[r²SCAN+rVV10] Cs₂Hg₃I₈·H₂O (Cm): NN O–H separation = 0.97 Å, NN Hg–I separation = 2.72 Å, NN Cs–O separation = 3.16 Å
[r²SCAN] C15 LaIr₂: shortest Ir–Ir bond length = 2.72 Å, NN La–Ir separation = 3.19 Å